| Formula | Symmetry | Functional | Remark | Result |
|---|---|---|---|---|
| (1 0 0) orthorhombic Pd9Pt2Ge2Te4 surface | Fmm2 | r2SCAN | perhaps lowered by a distortion | surface energy σ 0.62 J/m^2 |
| tetragonal ZrNi4As2 | P4_2/mnm | LDA | - | ΔHf -0.64 eV atom⁻¹ |
| trigonal Sr3Ga2SnGe3O14 | P321 | r2SCAN | - | net magnetic moment μ 0.00 μ_B/atom |
| tetragonal Ta5Ge3 | I4/mcm | r2SCAN | - | density ρ 14.15 g/cc; ΔE vs. competing phases 21 meV atom⁻¹; cohesive energy Ec 6.82 eV atom⁻¹; density of states at the Fermi level 0.41 per eV per atom |
| monoclinic MgVO2 | P2/m | r2SCAN | - | highest magnetic moment on any atom 2.10 μ_B; net magnetization 0.00 T; energy of the lowest non-ferromagnetic order relative to the ferromagnetic state -370 meV per magnetic atom |
| (11-20) trigonal AgScTe2 surface | P3m1 | r²SCAN+rVV10 | - | surface energy σ 0.52 J/m^2 |
| monoclinic Ba2ThZrO6 | P2_1/c | r2SCAN | - | static k value 30.7 |
| monoclinic Ba6Mg19In4 | C2/m | r2SCAN | - | incompressibility 30 GPa |